DFT results

crystal  space group  theory  result
Ca2LaPd  Cmcm  r2SCAN meta-GGA  average Ca Bader charge 1.15 e; average La Bader charge 0.12 e; average Pd Bader charge -2.35 e
Ca10Sb4O3  I4/mmm  r2SCAN meta-GGA  400–700 nm absorption cross section per volume of a sphere in water in the small-particle limit 4.2 μm²/μm³; 700–1350 nm absorption cross section per volume of a sphere in water in the small-particle limit 14 μm²/μm³